Simulation summary

When S substituting for Ir at the metastable form of the coincidence interface of IrAl(110) with O-terminated α-quartz SiO2(0001) (most stable site, one solute atom per 1.27 nm², matched at 10:6 surface cells, rotated by 0°, SiO2 strained by 1.4% and -0.6%) is calculated with DFT (r2SCAN) (remark: an idealized interface, with no sites tried inside the SiO2; the partner has distorted; the clean interface may be only metastable; the host has moments that may be an artifact), the r<sub>min</sub>(S–Ir) measured from the solute is 2.27 Å, the r<sub>min</sub>(S–Al) measured from the solute is 2.85 Å, the r<sub>min</sub>(S–O) measured from the solute is 3.10 Å, the Bader charge on the S solute atom is -0.44 e and the Voronoi atomic volume of segregated S is 20.1 Å³.